Calculated properties

Calculations on IrRe on amorphous HfO2 with r2SCAN (remark: a learned potential made the glass; this method failed a lab check: effective work function on HfO₂) yield an eWF of 4.54 eV.